DFT results

Task: estimate the r2SCAN+rVV10 result for an O atom (bonded to C and Si, and to Mo of the surface; one of 2 alike) of intact adsorbed Si(OEt)4 on bare Mo(110) slab (θ = 0.89 nm⁻²) (remark: partly dissociated, with a bond stretched by over 18%).
Answer: oxygen–carbon bond length 1.43 Å, oxygen–silicon bond length 1.77 Å, adsorbate–surface O–Mo bond length 2.18 Å and height above the topmost non-hydrogen atom of the adsorbate-free surface 2.3 Å

Q: What does r2SCAN meta-GGA give for the boron-carbon pair (BSi–CSi) in β-trisilicon tetranitride (defect charge 0, C1 point symmetry)?
A: The length of the shortest C–N bond at the defect center is 1.343 Å, the interatomic distance d_B–N from the defect B, averaged over 3 adjacent N atoms is 1.570 Å and the total spin magnetic moment is 1 μB.